otherwise clean Ge(001)-2×1, reaction H* + H* → H2(g) (recombinative desorption) at the two atoms of one dimer (Ge-H and Si-H), 2.56 nm² cell by r²SCAN+rVV10 (remark: other bonds change too; the surface rearranged as it relaxed) => d(H–H) at the TS (bond formed) 1.06 Å, TS bond length of the Ge–H bond that is cleaved 2.06 Å, TS bond length of the Si–H bond that is cleaved 1.63 Å, lower bound on the imaginary mode frequency at the first-order saddle point 954 cm⁻¹
otherwise clean 2×1-reconstructed Si(001) under an in-plane strain of −1.5%, reaction H* + H* → H2(g) (recombinative desorption) at the two atoms of one dimer (Si-H and Si-H), 2.29 nm² surface cell by r²SCAN+rVV10 => d(H–H) at the TS (bond formed) 1.00 Å, transition-state interatomic distance of the Si–H bond broken in the reaction, smaller of two values 1.66 Å, TS bond length of the longer of the two Si–H bonds that are cleaved 2.03 Å, lower bound on the imaginary mode frequency at the first-order saddle point 934 cm⁻¹
α-cristobalite SiO2(101) with 4.9 single Si-OH groups per nm², reaction O-SiMe3* + H → O-SiMe2(CH2)* + H2 (hydrogen abstraction by a radical; following O-H* + SiMe3(NMe2) → O-SiMe3* + HNMe2; the grafted Si is bonded to one O of the surface), 1.63 nm² surface cell by r²SCAN+rVV10 => d(H–H) at the TS (bond formed) 0.94 Å, TS bond length of the C–H bond that is cleaved 1.35 Å, lower bound on the imaginary mode frequency at the first-order saddle point 1186 cm⁻¹